Simulation summary

With the study of adsorption in HSE06+D4 (starting from r²SCAN's structures), we obtain for the (210) face of orthorhombic TiLa₂O₅ (slab: large) an OH adsorption energy (HSE06+D4) of 1.69 eV.
Calculations on BeCo₃Si₂P₂ (R3̄m, no. 166) with DFT-r2SCAN yield a magnetic moment of 0.00 Bohr magnetons per atom.